Mg3VS4 (P63/mmc) by r2SCAN+rVV10 => modulus of rigidity (G) 60 GPa, tensile modulus 147 GPa